{"formula": "reaction Mo(C2H4)Cp2Cl* → MoCp2Cl* + C2H4* on Mo(110)", "xc": "harmonic transition-state theory on r2SCAN+rVV10//rev-vdW-DF2", "remark": "the same calculation in rev-vdW-DF2 missed its lab check on barriers", "log10 of the forward rate coefficient in s⁻¹ at 200 °C": 6.7, "log10 of the forward rate coefficient in s⁻¹ at 300 °C": 7.8, "log10 of the forward rate coefficient in s⁻¹ at 400 °C": 8.6, "log10 kb (s⁻¹ per site, unit coverages) at 300 °C": 8.0}
{"formula": "fluorinated monoclinic HfO2(-111), with 18.3 F per nm²", "case": "ligand transfer F* + BBr3 → Br* + BFBr2, which hands Br to a top Hf atom (originally bonded to 5 F and 3 O), 1.31 nm² cell", "xc": "rev-vdW-DF2//r2SCAN+rVV10", "remark": "not checked against measurements; the starting site has a lower form; the surface is metastable, as it has a lower form", "E_ads of the reactant prior to reaction (more negative = stronger binding) [eV]": -0.34, "ΔE (separated reactants → separated products, most stable surface structure found) [eV]": -0.17}
{"formula": "β-Si3N4(0001) slab carrying 6.0 OH and 6.0 NH surface groups per nm²", "case": "reaction O-H* + MoO2Br2 → O-MoOBr2(OH)*, A = 1.50 nm² per cell", "xc": "r2SCAN+rVV10", "remark": "the slab has a lower form", "Bader charge of the reacting H atom at the transition state [e]": 0.62, "Bader charge of the reacting Mo atom at the transition state [e]": 2.40}
{"formula": "elementary step MoO2(NH2)Br* → MoO2(HBr)(NH)* on β-Mo2N(001) with Mo/N termination", "xc": "RPBE//rev-vdW-DF2", "remark": "the program warned about an electronic state; only an estimate, as no saddle converged", "activation energy (Ea) relative to the adsorbed reactant state [eV]": 2.73}
{"formula": "zinc-blende GaAs", "case": "Ge(As), in the q = -1 charge state", "xc": "r2SCAN", "remark": "such values missed their lab check; one k-point can split like atoms by about 0.3 eV", "initial-state As 3d core-level shift (CLS) in binding energy vs. pristine bulk, mean over 11 atoms 4.0 Å from the defect centre [eV]": -0.27}
{"formula": "gas-phase dissociation SiCl2(OSiMe3) → SiCl2 + OSiMe3", "xc": "B2GP-PLYP-D3(BJ)//ωB97X-D3(BJ)", "remark": "not checked against measurements", "energy required to break the bond at T = 0 K [eV]": 4.02}
{"formula": "ordered Hf0.5Zr0.5O2", "sg": "Pc, #7", "case": "S(O), polar orthorhombic phase, Hf and Zr in alternate (001) planes, charge +2, on the O site with 2 Hf at 2.04 to 2.13 Å and 1 Zr at 2.17 Å, atom: O with 1 S at 1.70 Å, 1 Hf at 2.09 Å and 1 Zr at 2.23 Å, 1.7 Å from the defect", "xc": "r2SCAN", "ground-state Bader charge of O [e]": -1.19, "O Bader charge variation ΔQ with respect to the perfect lattice [e]": 0.13}
{"formula": "4H-SiC", "sg": "P63mc, #186", "case": "Cl(C)-H(i) complex, 4H polytype, charge +1, spin 1/2, on the quasi-cubic site of C, about C1 symmetry, nucleus: Cl with 4 Si at 2.21 to 2.51 Å, part of the defect, 2.51 Å from the atom with the most spin", "xc": "HSE06", "N↑ − N↓ in the atom's Voronoi cell [electrons]": 0.023, "s-orbital spin population in the atom's PAW sphere [electrons]": 0.008, "atomic p spin population ρp (PAW sphere) [electrons]": 0.006, "Nd↑ − Nd↓ in the atom's PAW sphere [electrons]": 0.003}
{"formula": "amorphous In-Zn-O with In:Zn = 1:5", "case": "Zn atom (bonded to 4 O; 2.94 Å from the defect) at interstitial H (charge -1; as H on metal; nearest metals Zn at 1.6 Å, Zn at 1.9 Å, Zn at 2.4 Å, Zn at 2.4 Å and Zn at 2.9 Å)", "xc": "r2SCAN", "remark": "such values missed their lab check; a learned potential made the glass; usually not the lowest form at this charge; the sign means little, as η is near 1", "⁶⁷Zn quadrupolar coupling constant C_Q [MHz]": 35.4, "ηQ": 0.96}
{"formula": "the gas-phase reaction HfCl3(OAc) → HfCl3 + OAc", "xc": "a collision-limit estimate on r2SCAN-D4//PBE0-D3(BJ)", "remark": "not checked against measurements", "upper-bound log10 k(p→∞) at 200 °C, with k in s⁻¹": -37.0, "upper-bound log10 k(p→∞) at 300 °C, with k in s⁻¹": -27.2, "upper-bound log10 k(p→∞) at 400 °C, with k in s⁻¹": -20.3}
{"formula": "gas-phase ion-pair formation e⁻ + BMeI2 → BMeI⁺ + I⁻ + e⁻", "xc": "PBE0-D3(BJ)//ωB97X-D3(BJ)", "remark": "not checked against measurements", "Eth (thermochemical, 0 K) [eV]": 7.12}
{"formula": "SO4²⁻ binding to [Al(H2O)6]³⁺ in water to give [Al(SO4)(H2O)5]⁺ with release of H2O", "case": "ligand, in any protonation state: sulfate", "xc": "PBE0-D3(BJ)/SMD//B3LYP-D4 with no outer waters", "remark": "the same calculation in ωB97M-V/SMD missed its lab check; the method's mean absolute error on like measurements is 8.8 log units", "lg K for complex formation at 25 °C": 18.4}
{"formula": "the aqueous cleavage of the Si-O bond of Si(OSi(OH)3)F2-OSi(OH)3 (a cluster model of SiO2) by water", "case": "3 further explicit waters, in pure water, associative path", "xc": "ωB97M-V/SMD//B3LYP-D4", "remark": "this method missed its lab check; in ωB97M-V/SMD it lies below a neighboring minimum, so is no barrier from that side", "Gibbs free energy of the second transition state (H transfer) relative to the separated reactants at 25 °C [kJ/mol]": 24.9}
{"formula": "wurtzite GaN", "case": "Ga(N), charge +1, spin 3/2, about C3v symmetry, nucleus: Ga with 3 N at 1.92 Å and 1 Ga at 2.34 Å, 2.34 Å from the atom with the most spin", "xc": "r2SCAN on HSE06 geometries", "remark": "the isotropic part lacks core polarization; in a test radical the isotropic part was over 25% off the all-electron value", "isotropic hf interaction constant a of ⁶⁹Ga [MHz]": 48.5, "b(⁶⁹Ga) (axial hf term, A∥ = a + 2b) [MHz]": 23.6}
{"formula": "displacement of H2O from [Au(H2O)4]³⁺ by NH3 to form [Au(NH3)(H2O)3]³⁺ in aqueous solution", "xc": "DLPNO-CCSD(T)/CBS//B3LYP-D4 plus ωB97M-V/SMD solvation with no outer waters", "remark": "the same calculation in ωB97M-V/SMD missed its lab check; the method's mean absolute error on like measurements is 9.5 log units", "lg K for complex formation at 25 °C": 23.9}
{"formula": "Ce-doped monoclinic Hf0.5Zr0.5O2 (P21/c) with 12.5% of cation sites substituted", "case": "in-plane lattice fixed to the polar phase's (001) plane at 0% biaxial strain, most stable orientation of this phase, one Hf14Zr14Ce4O64 special quasirandom structure", "xc": "LDA", "remark": "not checked against measurements", "average low-frequency dielectric constant at constant strain": 20.1, "static permittivity normal to the film at fixed strain, with its long axis along the film's normal and its twofold axis in the film's plane": 17.1, "average ion-clamped dielectric constant ε∞": 5.46, "smallest principal component of the clamped static dielectric tensor": 16.9, "second-largest principal static permittivity at constant strain": 21.0, "maximum principal value of the clamped static dielectric tensor (constant strain)": 22.3}